DFT results

Crystal & Case & Functional & Remark & Result \\
\hline
α-cristobalite SiO$_2$(101) with 4.9 Q³ silanols/nm² & C atom (in C7H15N2, which has no bond to the surface; bonded to 3 H and N; one of 2 alike) of reacted N,N'-dimethyl-2,4-pentanediimine (enamine) (turned into C7H15N2 (with H from the slab, with no bond to the surface)), adsorbed at an areal density of 0.61/nm² & HSE06 ΔSCF on r²SCAN+rVV10 geometries & not checked against measurements; other products may be lower & core-level C 1s binding-energy shift (relative to C bonded to 3 H and N in gaseous Hnacnac, 1.45 Å from its heavy neighbour) 1.11 eV \\
pristine p(2×2)-reconstructed Ge(100) with buckled dimers & C atom (bonded to O and 2 C, and to Ge of the surface) of intact adsorbed acetylacetone (enol), adsorbed at an areal density of 0.78/nm² & r²SCAN ΔSCF on r²SCAN+rVV10 geometries & not checked against measurements & shift in carbon 1s binding energy from that of carbon bonded to O and 2 C in gaseous acetylacetone at heavy-atom distances of 1.31, 1.38 and 1.49 Å -2.58 eV; initial-state part of the C 1s shift (relative to C bonded to O and 2 C in gaseous Hacac, 1.31, 1.38 and 1.49 Å from its heavy neighbours) -0.12 eV; final-state (screening) part of the C 1s shift (relative to C bonded to O and 2 C in gaseous Hacac, 1.31, 1.38 and 1.49 Å from its heavy neighbours) -2.46 eV \\
pristine TiN(100) & C atom (in C5H2F5O2; bonded to 2 F and C) of reacted hexafluoroacetylacetone (enol) (split into C5H2F5O2 (on Ti) and F (on Ti)), adsorbed at an areal density of 0.86/nm² & RPBE ΔSCF on r²SCAN+rVV10 geometries & not checked against measurements; other products may be lower & core-level C 1s binding-energy shift (relative to C bonded to 3 F and C in gaseous Hhfac, 1.34, 1.34, 1.34 and 1.52 Å from its heavy neighbours, after adding the adsorbate-free surface's work function) -7.54 eV \\
hydroxylated ($\bar{1}$11) face of monoclinic-phase HfO$_2$ bearing 2.3 terminal and 2.3 bridging OH groups per square nanometer & C atom (in C9H24HfN3; bonded to 2 H, N and C; one of 3 alike) of the adsorbed product of the step O-H* + Hf(NEtMe)4 → O-Hf(NEtMe)3* + HNEtMe, adsorbed at an areal density of 0.76/nm² & HSE06 ΔSCF on r²SCAN+rVV10 geometries & not checked against measurements; the product may have lower forms & C 1s BE shift from C with 2 H, N and C as bonded neighbors in TEMAH vapor -0.44 eV \\
Ru(0001) slab with an ordered (2×2) overlayer of O adatoms in threefold hcp positions (¼ monolayer) & C atom (bonded to 2 C and S) of intact adsorbed PhSH, adsorbed at an areal density of 0.99/nm² & PBEsol ΔSCF on r²SCAN+rVV10 geometries & not checked against measurements; at best metastable, as a reacted form is lower & core-level C 1s binding-energy shift (relative to C bonded to 2 C and S in gaseous PhSH, after adding the adsorbate-free surface's work function) -1.17 eV \\
pristine p(2×2)-reconstructed Si(100) with buckled dimers & C atom (bonded to O and Co; one of 2 alike) of intact adsorbed CoCp(CO)2, adsorbed at an areal density of 0.85/nm² & r²SCAN ΔSCF on r²SCAN+rVV10 geometries & not checked against measurements; partly dissociated, with a bond stretched by over 18%; less sure, as electrons probably drifted into a level that the hole pulls down & core-level C 1s binding-energy shift (relative to C bonded to O and Co in gaseous CoCp(CO)2) -0.57 eV; final-state (screening) part of the C 1s shift (relative to C bonded to O and Co in gaseous CoCp(CO)2) -1.83 eV \\
clean (110) surface of molybdenum & C atom (bonded to 2 H and 2 C; one of 2 alike) of intact adsorbed (benzene)(1,3-cyclohexadiene)ruthenium, adsorbed at an areal density of 0.89/nm² & RPBE ΔSCF on r²SCAN+rVV10 geometries & not checked against measurements; partly dissociated, with a bond stretched by over 18%; the hole is probably overscreened in this small cell; a charge-transfer final state, so the main line may lie higher & core-level C 1s binding-energy shift (relative to C bonded to 2 H and 2 C in gaseous Ru(C6H6)(chd), after adding the adsorbate-free surface's work function) 0.22 eV \\
SiO$_2$ on 4H-SiC(0001) and (000-1) & C atom (bonded to 1 H at 1.08 Å and 3 Si at 1.86 to 1.88 Å; bonded to the added H; 3.9 Å into the 4H-SiC from the interface at the Si face (0001) of 4H-SiC) (the lower in binding energy of 2 such) at a Si vacancy with added 4 H (charge 0; 3.2 Å into the 4H-SiC from the interface at the Si face (0001) of 4H-SiC) in a stack & PBEsol ΔSCF on HSE06 geometries & atoms' shifts narrowly missed their lab check; one small model of the interface & change in the same atom's C 1s binding energy on introducing the defect 0.00 eV; initial-state term of ΔE$_B$(C 1s) relative to the same atom in the defect-free model -0.26 eV; final-state relaxation contribution to the C 1s BE shift vs. the same atom with no defect 0.26 eV \\